Simulation summary

Within PBEsol on r²SCAN geometries, Si on Hf's site in amorphous Hf41Si11N48 (mean over sites) (remark: not checked against measurements; a learned potential made the glass; some hops don't start from their lowest state; only 2 sites gave a value; sites were chosen for an easy hop of the host's atom) is found to have a binding energy to a neighbouring Hf vacancy (positive if they attract) of 0.11 eV and an activation energy of the vacancy hop relative to Hf's own (barrier difference less binding) of -1.01 eV.